DFT results

Ca$_{2}$Cu$_{4}$Si$_{3}$P (space group P4mm, tetragonal), C on the P site, sublattice concentration 1/4 | DFT-r2SCAN | electronic density of states near the Fermi level (within about 0.4 eV) 0.260 states/eV per atom